Calculated properties

| Crystal | Symmetry | Case | Theory | Result |
|---|---|---|---|---|
| cubic GaAs | F-43m | Sb replacing Ga at the coherent twin interface with (111) twin plane, rotational twin, charge state 0 | r2SCAN (VASP) | net atomic charge of Sb from Bader analysis, site nearest the fault plane 0.6 e; minimum Sb–As separation for the site nearest the fault plane 2.736 Å; off-center displacement of Sb at the site closest to the fault plane 0.05 Å; Bader charge on Sb in the bulk-like region far from the fault 0.6 e; shortest nearest-neighbour distance d(Sb–As) at a site remote from the fault 2.738 Å; Sb off-site displacement (far from the fault plane) 0.03 Å |
| one Sb atom on suspended single-layer 1H-MoS2 with two vertically aligned S vacancies, one per face | - | as adsorbed | r2SCAN+rVV10 | Bader charge of Sb 0.18 e; Hirshfeld magnetic moment of Sb 0.26 Bohr magnetons; net magnetic moment (spin) 1 Bohr magnetons; shortest Sb-Mo distance 2.76 Å |